Calculated properties

monoclinic ordered Hf0.4Zr0.6O2 in C2/m, shear strain of +1.5% between the [001] and [010] directions by DFT (r2SCAN) => ⟨d_NN⟩ 2.182 Å, shortest Zr nearest-neighbour distance 2.191 Å, longest Zr–X distance (X = first-shell neighbor) 2.216 Å
hexagonal HfRe2 in P6_3/mmc, (0001) biaxial strain, ε = -0.75% by DFT-PBEsol => cell parameter a 5.185 Å, c lattice constant 8.624 Å, crystal density 18.23 g/cm^3, ⟨d_NN⟩ 2.714 Å, shortest Re nearest-neighbour distance 2.519 Å, longest Re–X distance (X = first-shell neighbor) 2.666 Å [experiment: unstrained HfRe2 (C14, P63/mmc): a = 5.248, c = 8.593 Å]
orthorhombic ordered Pt2Ge0.5Si0.5 in Pmn2_1 by DFT-PBE => average DOS within approximately ±0.4 eV of the Fermi level 0.207 states/eV per atom
Sr2TiRuO6 in P4/mmm, -0.75% biaxial strain in the (001) plane by DFT-PBE => average DOS within approximately ±0.2 eV of the Fermi level 0.401 states/eV per atom, strain energy E_s 1.738 meV per atom, average in-plane stress (σ_xx + σ_yy)/2 (tensile > 0) -2.616 GPa